Computed values

| Compound | Symmetry | Method | Result |
|---|---|---|---|
| MgMnAl2O6 | R3 | r2SCAN+U | calculated density 4.23 g/cc; energy relative to competing phases 42 meV atom⁻¹ |
| Si3(BO3)4 | I-43d | r²SCAN | modulus of elasticity in shear 13 GPa; elastic modulus (E) 33 GPa |
| Pt2ZnGa2Ge | Pnma | revTPSS | volume 17.2 Å³/atom |
| CeOBr2 | P63/mmc | phonons at Γ and the response to a field (r2SCAN+rVV10) | static relative permittivity supplied to AMSET 23.0; effective PO phonon energy ħω_PO 35 meV |